DFT results

Crystal, Symmetry, System, experiment, Method, Remark, Result
Sc2BiTe, "C2/m, No. 12", -, -, HISS+SOC, -, mean density of states in a window of roughly ±0.4 eV centred on EF 0.447 states/eV per atom
Sr4Au2N, I4/mmm, -, -, r2SCAN meta-GGA, -, atomic volume 29.5 Å^3/atom
CoPtNi2(100) slab, "I4/mmm, No. 139", 5.4 Å thick layer, -, HSE06 hybrid DFT, -, DOS spin polarization near EF -14.06 %; maximum local spin moment 2.390 μ_B
Cr2TiO4, "C2/c, No. 15", "point defect Nb_{Ti}, 1 out of 4", -, PBEsol+DMFT, -, largest paramagnetic-state d-shell local moment at long times 3.859 μ_B; largest instantaneous d-shell magnetic moment 3.926 μ_B
Ca3Zn8In3, "C2/m, No. 12", "point defect v_{In}^{0} (12-fold site), periodic cell with 28 atoms", -, r2SCAN meta-GGA, -, mean density of states in a window of roughly ±0.4 eV centred on EF 0.423 states/eV per atom
Ir2CuAl4, R-3m, "neutral Cu vacancy, 49-atom cell, from the pure elements", -, r2SCAN meta-GGA, -, defect formation enthalpy ΔHf 0.68 eV
ZrS3, P21/m, "Al substituting for Zr, 1 in 8", "undoped ZrS3 (monoclinic, P21/m): optical gap 2.17 eV (single crystal, optical transmission)", DSH, doubtful, theoretical maximum bandgap in the neighbourhood of the Fermi energy 0.961 eV
Sr5S4Se, C2/m, "As substituting for S (site 2 of 2), 1 in 12", -, GGA-PBEsol, -, total spin moment per cell 1 μ_B